DFT results

- wurtzite AlN with In on 16.7% of the cation sites, (0001) film at -1% biaxial strain, one quasi-random Al40In8N48 cell, single domain: r²SCAN+rVV10 (remark: this method missed its lab check) effective piezoelectric coefficient d33,f of a clamped film along the film normal 3.12 pm/V
- CuNb4Si (P4/mcc), r2SCAN-relaxed structure: r²SCAN with spin–orbit coupling + Boltzmann transport with a constant relaxation time (remark: the same calculation in r2SCAN missed its lab check on Hall coefficients for a constant mean free path; the mean Hall coefficient's sign depends on the scattering that is assumed; so anisotropic that a polycrystal's value can lie far from the mean) ordinary low-field Hall coefficient RH for B ∥ a at 295 K (negative for electrons) -2.86 ×10⁻¹⁰ m³/C, ordinary weak-field Hall coefficient at 295 K with the field along the c axis (negative for electron-like carriers) 0.799 ×10⁻¹⁰ m³/C, ordinary ⟨RH⟩ (295 K, B → 0, orientation average) -1.64 ×10⁻¹⁰ m³/C
- a free-standing (100) film of 6 cation layers cut from monoclinic (P21/c) Hf0.5Zr0.5O2, Hf and Zr in alternate planes, with 1 HF taken up on each face per 27 Å² cell: PBEsol on r²SCAN+rVV10 geometries (remark: not checked against measurements; sensitive to the arrangement of H) absolute difference in E_vac between the top and bottom surfaces 0.00 eV
- bare W(110), tetrakis(dimethylamido)zirconium adsorbed on a full inhibitor layer of (dimethylamino)trimethylsilane (bound by SiMe3(NMe2) → SiC5H14N* + ½ H2; 2.0 per nm²), less one molecule per cell,, 1.48 nm² cell, gas at 10 Pa: transition-state theory on rev-vdW-DF2//r²SCAN+rVV10 (remark: not checked against measurements; with estimated vibrations) log10 of the fractional coverage of physisorbed or chemisorbed intact molecules in equilibrium with the gas at 250 °C, not counting reactions -1.9
- aqueous-phase scission of the silicon–germanium bond in SiH2(GeH3)-GeH3 (a molecular model for SiGe) by H3PO4, 3 additional explicit water molecules, 1 M etchant, direct pathway without adduct formation: ωB97M-V/SMD//B3LYP-D4 (remark: this method missed its lab check; ωB97M-V's barriers for Ge and SiGe are far above those from measured etch rates) Gibbs free energy barrier at 25 °C (largest rise from the reactants or any preceding minimum) 114.2 kJ mol⁻¹, per-bond log10 TST rate (rate in s⁻¹) for 1 M etchant at T = 25 °C -7.2, log k2 (Eyring, per bond, k2 in M⁻¹ s⁻¹, 25 °C, infinite dilution) -7.2
- reaction CrO2Cl2(g) + e⁻ → CrOCl2⁺(g) + O(g) + 2e⁻: PBE0-D3(BJ)//ωB97X-D3(BJ) (remark: not checked against measurements; the double hybrid and the other functionals disagree) thermodynamic threshold (T = 0 K) 14.10 eV
- non-crystalline InGaZnO4, Ga atom (with a share of the trapped electrons; neighbours O at 1.91 and 1.98 Å; nearest metal Zn at 2.57 Å; 2.39 Å from the defect) at an O vacancy holding one H (charge -1; as H on metal; the missing O was bonded to 3 In and 1 Ga; nearest metals In at 2.1 Å, In at 2.3 Å, Ga at 2.4 Å, In at 2.6 Å and Ga at 3.7 Å): DFT (r2SCAN) (remark: such values missed their lab check; a learned potential made the glass; metals trap two of the electrons, and in HSE06 such forms are almost never as stable as charge +1; the sign means little, as η is near 1) NQCC C_Q for Ga-71 -40.4 MHz, ηQ 0.94
- CO2 adsorbed on the Mo (321) facet: r²SCAN+rVV10//rev-vdW-DF2 (remark: the same calculation in rev-vdW-DF2 missed its lab check) adsorption energy ΔE_ads (exothermic negative) -2.34 eV, ΔE_form with H2O, CH4 and H2 gases as the energy reference -0.02 eV